vdW-DF-cx predicts that K2NiF4-type C2S (I4/mmm) (under biaxial strain of -1% in the (110) plane) has a mean electron effective mass of 0.61 electron masses.
rigid-ion Morse (force field) gives GeSiO4 (P2) a volume of 14.4 Å³ per atom.
rSCAN gives NiAsSe (P2₁3) (under 8 GPa) a theoretical band gap of 0.00 eV.
PBE+D3(BJ) gives silicon disulfide (P2₁/c) (under biaxial strain of +1% in the (100) plane) a longest distance from S to its first shell of neighbours of 2.150 Å and a strain normal to the (100) plane of -0.412 %.
GGA-PBEsol predicts that BiAlO3 (P63/mmc) (remark: without LO-TO splitting) has a highest zone-center phonon frequency of 809 cm⁻¹.
LDA gives Ba3SrTe4 (Pm-3m) (+2% uniaxial strain along [110], other dimensions held) a hole mass (harmonic mean over directions) of 0.327 m_e, an energy relative to the unstrained cell of 3.119 meV/atom and a uniaxial stress, positive in tension of 1.229 GPa.
r²SCAN+rVV10 predicts that Mg₃SnO (Pm3̄m) has a bulk modulus of 80 GPa.
LDA predicts that GaAl₂BN₄ (P3m1) (remark: doubtful) has a mean electron effective mass of 0.34 electron masses.
In the lab, GaN (P63mc) shows a formation enthalpy of -37.7 kcal/mol, or -0.817 eV/atom (N2 equilibrium pressure). r²SCAN+D4 gives cubic gallium(III) nitride a formation energy of -0.71 eV per atom.
GFN1-xTB (tight binding) gives Al2PAs (C2) a lowest optical phonon at the zone centre (negative if imaginary) of 71.87 cm⁻¹.
GGA-PBEsol predicts that Hf₂ZrTi₂N₅ (Imm2) (under biaxial strain of +3% in the (001) plane) has a volume of 11.1 Å³ per atom.
PBE+D3 predicts that Cd₂STe (R3m) (remark: doubtful: the gap is so narrow that the bands may be crossed or inverted) has a theoretical band gap of 0.09 eV.